We ran DFT-LDA on Hf0.5Zr0.5O2 in the polar orthorhombic Pca2_1 structure with Al replacing 3.12% and Sc replacing 3.12% of the cations, charge-balanced by vacancies on 1.56% of the O sites (zero pressure, one Hf15Zr15AlScO63 SQS) (remark: not checked against measurements) and found that its lattice constant a is 5.189 Å, its lattice constant b is 4.994 Å and its lattice constant c is 5.021 Å. When Hf(MeCp)2Me(OMe) adsorbed on hydroxylated α-Al2O3(0001), with 15.3 bridging OH per nm² (molecularly adsorbed at 0.73 per nm²) is calculated with r2SCAN+rVV10, the net Bader charge on the adsorbate is 0.00 e and the vacuum level shift on adsorption is 0.11 eV. We ran HSE06 hybrid DFT on palladium on the silicon site (Pd(Si)) in beta-Si3N4 [#176] and found that its distance from the Pd atom to its nearest neighbour, N (charge +1) is 1.83 Å, its displacement of the Pd atom from the lattice site (charge +1) is 0.30 Å, its distance from the Pd atom to its nearest neighbour, N (charge 0) is 1.88 Å, its displacement of the Pd atom from the lattice site (charge 0) is 0.27 Å, its distance from the Pd atom to its nearest neighbour, N (charge -1) is 1.95 Å and its displacement of the Pd atom from the lattice site (charge -1) is 0.15 Å. When Si–O bond cleavage in Si(OSiH3)F2-OSiH3 (SiO2 cluster model) by HF with acetic acid in aqueous solution (1 M pre-complexed etchant, +3 explicit H2O, associative route) is calculated with ωB97M-V/SMD//B3LYP-D4 (remark: this method missed its lab check), the Gibbs energy of the reactant complex relative to the separated reactants (25 °C) is 26.7 kJ/mol, the Gibbs energy of the first transition state relative to the separated reactants (Si-F forms, 25 °C) is 36.1 kJ/mol, the Gibbs energy of the intermediate relative to the separated reactants (adduct, 25 °C) is 11.2 kJ/mol and the Gibbs energy of the product complex relative to the separated reactants (25 °C) is 35.7 kJ/mol.